Simulation summary

crystal & system & theory & remark & energy of co-adsorption of both molecules prior to reaction (exothermic negative) [eV] \\
\hline
hydroxylated α-cristobalite SiO2(101) (4.9 OH/nm², single silanols) & etch step (*O)2SiF2 + HCl(g) + NH3(g) → (*O)SiClF2 + *OH + NH3(g) (HCl breaking the Si-O back bond, with NH3 as the proton's relay; once the site has reacted with 1 HF), 1.63 nm² cell & HSE06-D3(BJ)//r2SCAN+rVV10 with a CCSD(T) cluster correction & not checked against measurements; a proton is already shared or passed in the adsorbed state & -1.72 \\